Calculated properties

Compound  Space group  System  Theory  V/N [Å³/atom]
divanadium pentasulfide  P2_1/m, monoclinic  -0.5% [010] uniaxial strain  rev-vdW-DF2  19.9